First-principles data

| Compound | Space group | Method | Formation energy [eV/atom] |
|---|---|---|---|
| CsGaS2-mC16 | - | r2SCAN | -1.2 |
| Ca3InO | Pm-3m, no. 221 | r2SCAN | -1.6 |
| ZnSnBiAs | R3m, no. 160 | r²SCAN+rVV10 | 0.0 |
| Li11TiAs5 | Cm, no. 8 | r2SCAN | -0.8 |